First-principles data

Task: estimate the r2SCAN meta-GGA result for cesium fluoborate in P4/nbm, no. 125.
Answer: calculated density 3.42 g cm⁻³, energy above the convex hull of competing phases 26 meV atom⁻¹ and E_coh per atom 4.97 eV atom⁻¹
As measured, CsBF4 (barite type, Pnma) has a density of 3.305 g/cm³.

Task: estimate the r²SCAN+rVV10 result for lead tin tetrafluoride in Aem2, no. 39.
Answer: calculated density 6.95 g cm⁻³, energy above the convex hull of competing phases -8 meV atom⁻¹ and E_coh per atom 4.22 eV atom⁻¹
Experiment gives PbSnF4 (tetragonal, P4/nmm) a density of 6.57 g/cm³ (X-ray density).